La2Ag3AuAl4 in P-4m2 by r2SCAN => L* value 79, redness (a*) -1, colour coordinate b* 2, chroma in the CIE L*a*b* colour space 2